PBEsol predicts that the (001) surface of Pd2Ni3 [C2/m] (10.9 Å film) has a density of electronic states g(E) within roughly 0.2 eV on either side of the Fermi level of 1.667 states/eV per atom, a degree of spin polarisation around EF of -80.58 % and a highest spin moment of any atom of 0.876 μ_B.

vdW-DF2 gives Co3Ni2Ru [P3m1] a density of electronic states g(E) within roughly 0.2 eV on either side of the Fermi level of 1.139 states/eV per atom, a degree of spin polarisation around EF of -49.91 % and a highest spin moment of any atom of 1.659 μ_B.

PBEsol gives a (10-10)-oriented N2NbTa surface [P-3m1] (5.0 Å film) a density of electronic states g(E) within roughly 0.2 eV on either side of the Fermi level of 0.620 states/eV per atom.

RPBE gives a (100)-oriented tetragonal PSn surface (11.5 Å film) a density of electronic states g(E) within roughly 0.2 eV on either side of the Fermi level of 0.263 states/eV per atom.

PBEsol gives As2In2MoW [C2/m] a density of electronic states g(E) within roughly 0.2 eV on either side of the Fermi level of 0.703 states/eV per atom.

LDA gives a sheet of ZrCl [R-3m] (3 layers) (remark: doubtful) a density of electronic states g(E) within roughly 0.2 eV on either side of the Fermi level of 0.252 states/eV per atom.

PBE predicts that a (001)-oriented N5Ti4Zr surface [I4/m] (6.4 Å film) (remark: doubtful) has a density of electronic states g(E) within roughly 0.2 eV on either side of the Fermi level of 0.450 states/eV per atom.

RPBE+D3 gives the (111) surface of Al3Ag [Pm-3m] (14.1 Å film) (remark: doubtful) a density of electronic states g(E) within roughly 0.2 eV on either side of the Fermi level of 0.440 states/eV per atom.

PW91 predicts that the (001) surface of Nb2VCN2 [I4/mmm] (6.7 Å film) has a density of electronic states g(E) within roughly 0.2 eV on either side of the Fermi level of 0.630 states/eV per atom.

r2SCAN predicts that a slab cut parallel to the (001) plane of Al2Co (about 8 Å thick) (remark: doubtful) has a density of electronic states g(E) within roughly 0.2 eV on either side of the Fermi level of 1.053 states/eV per atom.

PBE predicts that the (10-10) surface of Ti2NbAl3 [P-3m1] (15.6 Å film) has a density of electronic states g(E) within roughly 0.2 eV on either side of the Fermi level of 0.787 states/eV per atom.

PBE gives a (100)-oriented GePt2Si surface [Pmn21] (3.6 Å film) a density of electronic states g(E) within roughly 0.2 eV on either side of the Fermi level of 0.457 states/eV per atom.

PBE gives the (010) surface of PdSe2 [Pa-3] (9.4 Å film) a density of electronic states g(E) within roughly 0.2 eV on either side of the Fermi level of 0.414 states/eV per atom.

LDA+U predicts that a two-dimensional (2D) nanosheet of CuO2Sn [P4mm] (1 layer) (remark: doubtful) has a density of electronic states g(E) within roughly 0.2 eV on either side of the Fermi level of 0.242 states/eV per atom.

r2SCAN gives a (10-11)-oriented Ag2Th surface [P6/mmm] (10.3 Å film) a density of electronic states g(E) within roughly 0.2 eV on either side of the Fermi level of 0.779 states/eV per atom.

PBEsol gives a (11-20)-oriented zeta-C3Nb4 surface (6.2 Å film) a density of electronic states g(E) within roughly 0.2 eV on either side of the Fermi level of 0.642 states/eV per atom.

rSCAN predicts that dhcp Pd has a density of electronic states g(E) within roughly 0.2 eV on either side of the Fermi level of 2.017 states/eV per atom and an avg. Fermi velocity vF of 2.456 10⁵ m/s.

BLYP predicts that CoNiPt2 [Pmmm] has a density of electronic states g(E) within roughly 0.2 eV on either side of the Fermi level of 1.143 states/eV per atom, an avg. Fermi velocity vF of 3.220 10⁵ m/s, a degree of spin polarisation around EF of -51.98 % and a highest spin moment of any atom of 1.835 μ_B.

LDA gives a (0001)-oriented omega-phase Zr surface (14.7 Å film) a density of electronic states g(E) within roughly 0.2 eV on either side of the Fermi level of 1.187 states/eV per atom.

r2SCAN gives a (0001)-oriented covellite CuS surface [P63/mmc] (22.0 Å film) a density of electronic states g(E) within roughly 0.2 eV on either side of the Fermi level of 0.249 states/eV per atom.

LDA gives a (001)-oriented Al12Mo surface [Im-3] (11.3 Å film) a density of electronic states g(E) within roughly 0.2 eV on either side of the Fermi level of 0.449 states/eV per atom.

LDA predicts that a (0001)-oriented Fe3Ge surface [P63/mmc] (8.1 Å film) has a density of electronic states g(E) within roughly 0.2 eV on either side of the Fermi level of 1.249 states/eV per atom, a degree of spin polarisation around EF of 10.27 % and a highest spin moment of any atom of 1.796 μ_B.

optB88-vdW gives a (11-20)-oriented CNbTa surface [P3m1] (4.7 Å film) a density of electronic states g(E) within roughly 0.2 eV on either side of the Fermi level of 0.871 states/eV per atom.

PBEsol gives a (11-20)-oriented C2MoTa surface [P-6m2] (7.4 Å film) a density of electronic states g(E) within roughly 0.2 eV on either side of the Fermi level of 0.610 states/eV per atom.

PBEsol predicts that a (0001)-oriented GaRu3 surface [P63/mmc] (6.5 Å film) has a density of electronic states g(E) within roughly 0.2 eV on either side of the Fermi level of 1.267 states/eV per atom.

PBEsol predicts that the (110) surface of AgCdSb [F-43m] (6.9 Å film) has a density of electronic states g(E) within roughly 0.2 eV on either side of the Fermi level of 0.414 states/eV per atom.

r2SCAN predicts that a (001)-oriented body-centered cubic Mo surface (6.3 Å film) has a density of electronic states g(E) within roughly 0.2 eV on either side of the Fermi level of 1.292 states/eV per atom.

PBEsol gives a slab cut parallel to the (110) plane of Al2CoMn (about 8 Å thick) a density of electronic states g(E) within roughly 0.2 eV on either side of the Fermi level of 0.815 states/eV per atom, a degree of spin polarisation around EF of -7.87 % and a highest spin moment of any atom of 2.761 μ_B.

PBE predicts that a (001)-oriented GeNi2Si surface [P21] (13.8 Å film) has a density of electronic states g(E) within roughly 0.2 eV on either side of the Fermi level of 0.434 states/eV per atom.

RPBE predicts that Hf4N5Ti [I4/mmm] has a density of electronic states g(E) within roughly 0.2 eV on either side of the Fermi level of 0.348 states/eV per atom.

PBEsol predicts that the (100) surface of TiMoSi2 [Pmn21] (4.0 Å film) has a density of electronic states g(E) within roughly 0.2 eV on either side of the Fermi level of 0.881 states/eV per atom.

WC gives a (100)-oriented GeMoSi surface [I4mm] (9.8 Å film) a density of electronic states g(E) within roughly 0.2 eV on either side of the Fermi level of 0.564 states/eV per atom.